Calculated properties

crystal, space group, system, method, strain energy per atom [meV atom⁻¹], "uniaxial stress (+ tensile, − compressive) [GPa]"
ordered Ga₀.₅Al₀.₅BN₂, "Cm, #8", "+3% [001] uniaxial strain, lateral dimensions fixed", MACE-MPA-0 (machine-learned potential), 10.38, 13.03